DFT results

Task: estimate the r2SCAN+rVV10 result for a neutral Ag vacancy in Ag2HgSnTe2Se2 (C2) (Ag-rich).
Answer: ΔE_f 0.32 eV

Q: What does r2SCAN meta-GGA give for a neutral Zn monovacancy in α2-Au₃Zn (at the Zn-rich extreme)?
A: The ΔE_f is 0.80 eV.

Q: What does r2SCAN+rVV10 give for a neutral Cu monovacancy in LiCuTe (P4/nmm) (at the Cu-rich extreme)?
A: The ΔE_f is -0.49 eV.

Q: What does r2SCAN+U give for a neutral Mn monovacancy in SrMn(SeO₃)₂ (P2₁/c) (at the Mn-rich extreme)?
A: The ΔE_f is 4.52 eV.

Task: estimate the r2SCAN meta-GGA result for a neutral N monovacancy in Mo₃Al₂N (P4₁32) (at the N-rich extreme).
Answer: ΔE_f 1.29 eV

Task: estimate the r2SCAN meta-GGA result for a neutral O monovacancy in Sr₂AlSbO₆ (Fm-3m) (at the O-rich extreme).
Answer: ΔE_f 4.24 eV

Task: estimate the r2SCAN meta-GGA result for a neutral S vacancy in zinc-blende CdS (F-43m) (S-rich).
Answer: ΔE_f 3.04 eV

Task: estimate the r2SCAN meta-GGA result for a neutral Ga monovacancy in GaCrO₃ (R-3) (at the Ga-rich extreme).
Answer: ΔE_f 6.23 eV

Q: What does r2SCAN+rVV10 give for a neutral Sn monovacancy in Cs₂SnSe₃ (C2/m) (at the Sn-rich extreme)?
A: The ΔE_f is 2.43 eV.

Q: What does r2SCAN meta-GGA give for a neutral Al monovacancy in Ga₇AlAs₈ (F-43m) (at the Al-rich extreme)?
A: The ΔE_f is 4.16 eV.

Q: What does r2SCAN+rVV10 give for a neutral In vacancy in SrIn2As2 (P63/mmc) (In-rich)?
A: The ΔE_f is 2.46 eV.

Q: What does r2SCAN+rVV10 give for a neutral S monovacancy in LaSbS₃ (P2₁/c) (at the S-rich extreme)?
A: The ΔE_f is 1.59 eV.

Task: estimate the r2SCAN+rVV10 result for a neutral Te vacancy in CuGaTeSe (I212121) (Te-rich).
Answer: ΔE_f 2.54 eV

Task: estimate the r2SCAN meta-GGA result for a neutral N monovacancy in baddeleyite-type NbON (P2₁/c) (at the N-rich extreme).
Answer: ΔE_f 2.17 eV

Q: What does r2SCAN meta-GGA give for a neutral Al monovacancy in Al₄As₂O₉ (Pbam) (at the Al-rich extreme)?
A: The ΔE_f is 11.50 eV.

Task: estimate the r2SCAN meta-GGA result for a neutral Cd monovacancy in CdBeS₂ (Pna2₁) (at the Cd-rich extreme).
Answer: ΔE_f 4.19 eV

Q: What does r2SCAN meta-GGA give for a neutral Li vacancy in Li8CrO6 (P63cm) (Li-rich)?
A: The ΔE_f is 2.84 eV.

Task: estimate the HSE06+D3 result for a neutral S monovacancy in BaHoAgS₃ (C2/m) (at the S-rich extreme).
Answer: ΔE_f 2.67 eV

Task: estimate the r2SCAN meta-GGA result for a neutral O monovacancy in In₂Ga₄O₉ (C2/m) (at the O-rich extreme).
Answer: ΔE_f 4.10 eV

Q: What does r2SCAN+U give for a neutral O vacancy in Li2GeVO5 (P4/nmm) (O-rich)?
A: The ΔE_f is 4.29 eV.

Q: What does r2SCAN+rVV10 give for a neutral Te vacancy in Ag2CdSiTeSe3 (Cm) (Te-rich)?
A: The ΔE_f is 1.79 eV.

Q: What does r2SCAN meta-GGA give for a neutral Sn monovacancy in fluorite-type PtSn₂ (at the Sn-rich extreme)?
A: The ΔE_f is 0.35 eV.

Q: What does r2SCAN meta-GGA give for a neutral Pt monovacancy in Y₄Pt₃Si (Pmm2) (at the Pt-rich extreme)?
A: The ΔE_f is 2.66 eV.

Task: estimate the r2SCAN meta-GGA result for a neutral Ga monovacancy in Sr₂Au₆Ga₃ (R-3c) (at the Ga-rich extreme).
Answer: ΔE_f 1.19 eV

Task: estimate the r2SCAN+rVV10 result for a neutral Se monovacancy in Mg₃Hg₂Se₅ (Imm2) (at the Se-rich extreme).
Answer: ΔE_f 2.37 eV

Q: What does r2SCAN meta-GGA give for a neutral In monovacancy in ScAgIn₂ (P4/mmm) (at the In-rich extreme)?
A: The ΔE_f is 1.60 eV.

Q: What does r2SCAN+rVV10 give for a neutral Sn monovacancy in BaPt₂SnBi (P2₁/m) (at the Sn-rich extreme)?
A: The ΔE_f is 2.31 eV.

Q: What does r2SCAN meta-GGA give for a neutral S monovacancy in Ni₆SiS₂ (I-4m2) (at the S-rich extreme)?
A: The ΔE_f is 2.71 eV.

Task: estimate the r2SCAN meta-GGA result for a neutral Mg monovacancy in Mg₃Ir₂In₂ (R-3m) (at the Mg-rich extreme).
Answer: ΔE_f 1.00 eV

Task: estimate the r2SCAN+rVV10 result for a neutral Zn monovacancy in Cd₂ZnSe₃ (Imm2) (at the Zn-rich extreme).
Answer: ΔE_f 3.68 eV

Q: What does r2SCAN meta-GGA give for a neutral La monovacancy in La₃BiO₂ (I4/mmm) (at the La-rich extreme)?
A: The ΔE_f is -0.19 eV.

Task: estimate the HSE06 hybrid DFT result for a neutral O monovacancy in Mg₃Nb₆O₁₁ (P-3m1) (at the O-rich extreme).
Answer: ΔE_f 5.15 eV